| Formula | Space group | System | Theory | Calculated E_g (direct) [eV] |
|---|---|---|---|---|
| LiC | Immm | (100) surface, 7.3 Å film | LAK | 4.114 |
| O3-NaCoO2 | - | (11-20) face, 5.8-Å-thick slab | hybrid DFT (HSE06) | 2.675 |
| rhombohedral ordered InSe0.5S0.5 | No. 160 | sheet, 4-layer-thick film | LDA (VWN) | 0.604 |
| orthorhombic LiSbF2Br2 | No. 31 | - | DFT (LDA) | 2.849 |